Simulation summary

Ca₃SiO (Pm3̄m, no. 221); DFT (r2SCAN); electron effective mass: 0.10 m_e